Simulation summary

HSE06 on r2SCAN geometries gives an O atom (bonded to 3 In and 1 Ga; 3.11 Å from the defect) at interstitial H (charge -1; as a hydroxyl; nearest metals In at 2.5 Å, Zn at 2.6 Å, In at 2.7 Å, In at 2.7 Å and In at 3.0 Å) in a-InGaZnO (In:Ga:Zn = 4:1:1) (remark: such values missed their lab check; a learned potential made the glass; it may ionize in a larger cell; metals trap two of the electrons, and in HSE06 such forms are almost never as stable as charge +1) a quadrupole coupling C_Q of ¹⁷O of 1.56 MHz.
r2SCAN+rVV10 predicts that the reaction O-[C5H13O2Si]* + Hf(MeCp)2Me(OMe) → O-Hf(MeCp)2(OMe)* + [C5H13O2Si]Me (Hf(MeCp)2Me(OMe) = methoxo(methyl)bis(methylcyclopentadienyl)hafnium) at a full inhibitor layer of trimethoxy(propyl)silane (bound by Si(nPr)(OMe)3 + H* → SiC5H13O2* + CH4O; 2.8 per nm²), less one molecule per cell, on a-SiO2 with an OH site density of 4.1 sites/nm² (supercell area of 1.45 nm²) (remark: not checked against measurements; one patch of a glass that a learned potential made; the separated products may be too high; the slab has a lower form) has a reaction energy (from the separated reactants to the separated products) of -0.52 eV.
ωB97M-V//ωB97X-D3(BJ) predicts that the loss of H⁻ from LaH2(OH) on gas-phase electron attachment to leave neutral LaH(OH) (remark: not checked against measurements) has a thermochemical threshold energy at 0 K of 2.20 eV.
HSE06 + Boltzmann transport with a constant mean free path predicts that Re2P (#62) (crystal structure from r2SCAN, cell edges b, a, c in order of increasing length) (remark: the same calculation in r2SCAN missed its lab check) has an apparent carrier density from the size of the mean Hall coefficient at 295 K of 6.99 ×10²² cm⁻³ and a Hall mobility at 295 K per nm of mean free path of 0.658 cm²/(V s).